## MgCu₃Ba₆Li₇Ge₄Si₂S₂₄ (#3)
DFT (r2SCAN) results
calculated band gap: 1.62 eV

## Pd₂Y₃ (#148), (0001)-oriented surface
DFT (r2SCAN) results
work function: 3.16 eV

## Ni₄GdBaSi₄ (#123)
DFT (r2SCAN) results
formation energy: -0.66 eV/atom

## Al₈In₈SbAs₁₅ (#17)
r2SCAN+rVV10 results
net magnetic moment: 0.00 μB/atom

## AlRbTe₂ (#122), (312)-oriented surface
r2SCAN+rVV10 results
surface energy: 0.41 J/m2

## VLaSr₂O₃N₂ (#14)
DFT (r2SCAN) results
formation energy: -2.49 eV/atom

## titanium cobalt antimonide (#189)
DFT (r2SCAN) results
net magnetic moment: 0.00 μB/atom

## Os₄GdCsSi₄ (#123)
DFT (r2SCAN) results
density: 9.26 g/cm³
energy above competing phases: 132 meV/atom
cohesive energy: 5.98 eV/atom
states at Fermi level: 0.59 per eV per atom